{"compound": "low-density amorphous InGaZnO4 (5.53 g/cm³)", "system": "O atom (bonded to 2 In and 1 Zn; 2.43 Å from the defect) at interstitial H (charge -1; as a hydroxyl; nearest metals Zn at 2.3 Å, In at 2.5 Å, In at 2.6 Å, In at 3.0 Å and Ga at 3.5 Å)", "method": "HSE06 on r²SCAN geometries", "remark": "such values missed their lab check; a learned potential made the glass; metals trap two of the electrons, and in HSE06 such forms are almost never as stable as charge +1; includes a lasting rearrangement of the glass; the sign means little, as η is near 1", "quadrupole coupling C_Q of ¹⁷O [MHz]": -4.90}